Computed values

CrIrO4 (I41md) | r2SCAN+U | Cr 3d electron count per atom (filled states): 4.0 | occupied Cr 3d band center relative to the Fermi level: -3.18 eV | Ir 5d electron count per atom (filled states): 6.5 | occupied Ir 5d band center relative to the Fermi level: -4.07 eV | O 2p electron count per atom (filled states): 4.9 | occupied O 2p band center relative to the Fermi level: -4.67 eV
Na2Al2SnS6 (C2/m) | HSE06 hybrid DFT | computed energy gap: 2.63 eV